Simulation summary

When O on the N site (site 2 of 2) in triclinic B3C6PN2 in P1, no. 1 (1 in 8) is calculated with GGA-PBE (remark: doubtful: it includes the strain energy of another functional's geometry), the substitutional energy is 0.02 eV.
When an isolated sheet of rhombohedral MoSeTe in R3m, no. 160 (2 layers) is calculated with PBE+D3(BJ) (remark: doubtful), the valence band maximum below the vacuum level is 5.36 eV.
We ran GGA-PBE on a neutral W monovacancy in orthorhombic MoW2Si6 in Fmmm, no. 69 (27-atom cell) and found that its mean outward displacement of first-shell atoms from the defect site is -0.027 angstrom and its maximum displacement of a host atom from its unrelaxed position is 0.043 angstrom.
When monoclinic Cu3RbS2 in C2/m, no. 12 is calculated with PET-MAD-S 1.6 (machine-learned potential), the atomic volume is 18.6 Å3/atom.
When P on the S site (site 3 of 3) in trigonal SnTiS3Te in P3m1, no. 156 (under -0.5% of biaxial strain in the (0001) plane (on the ordered crystal's own axes), 8.33% P) is calculated with PBE+D3(BJ), the a-axis lattice constant is 3.588 angstrom, the c-axis length is 11.85 angstrom, the average bond length at the dopant site (3 nearest neighbors) is 2.552 angstrom and the relative change in volume per atom is -0.973 %.
We ran GGA-PBEsol on rhombohedral ZrSiC2 in R3m, no. 160 and found that its ΔE_f is 0.00 eV/atom.
When orthorhombic BaH2(100) (13.3 Å film) is calculated with GGA-PBEsol, the valence band maximum below the vacuum level is 4.58 eV.
We ran DFT-LDA on triclinic Zr2TiHfO8 in P-1, no. 2 and found that its m_h* (harmonic average over directions) is 2.155 m₀.
When a neutral native Fe interstitial in rhombohedral AlFe2BiO6 in R3, no. 146 (40-atom cell) is calculated with GGA-PBE, the maximum displacement of a host atom from its unrelaxed position is 0.395 angstrom.
When orthorhombic MgNaP in Cmc2_1, no. 36 is calculated with HSE03, the computed E_gap is 1.37 eV.
When the (10-10) surface of CoAg in R-3m (5.5 Å film) is calculated with PET-OMat-S (machine-learned potential), the surface energy σ is 1.06 J/m^2.
When monoclinic Sn3Si2 in Cm, no. 8 is calculated with r²SCAN, the a-axis lattice constant is 14.27 angstrom, the unit-cell edge length b is 4.329 angstrom and the c-axis length is 10.57 angstrom.